{"compound": "LaScSiPO3N3", "space_group": "#5", "system": "temperature: 300", "method": "Boltzmann equation in PET-MAD, on a structure that the potential relaxed and DFT didn't", "mean lattice thermal conductivity at 300 K by the Boltzmann equation in a learned potential [W/(m K)]": 6.22, "lattice thermal conductivity in its best direction at 300 K by the Boltzmann equation in a learned potential [W/(m K)]": 8.12, "lattice thermal conductivity in its worst direction at 300 K by the Boltzmann equation in a learned potential [W/(m K)]": 4.74, "ratio of the best direction's lattice thermal conductivity to the worst's at 300 K by the Boltzmann equation in a learned potential": 1.71, "mean lattice thermal conductivity with one isotope of each element at 300 K by the Boltzmann equation in a learned potential [W/(m K)]": 6.23, "mean width of the phonons, as a share of their frequency, at 300 K by the Boltzmann equation in a learned potential [%]": 1.24}